Calculated properties

Task: estimate the r2SCAN+rVV10 result for cubic Pb15TlSe16 (Im-3m).
Answer: formation energy -0.64 eV/atom

Task: estimate the r2SCAN+rVV10 result for tetragonal Pt7MgSi2 (I4/mmm).
Answer: formation energy -0.71 eV/atom

Task: estimate the r²SCAN result for cubic Ta63HfN64 (Fm-3m) (no spin).
Answer: formation energy -1.00 eV/atom

Task: estimate the r²SCAN result for trigonal TaTi2C3 (P-3m1).
Answer: formation energy -0.93 eV/atom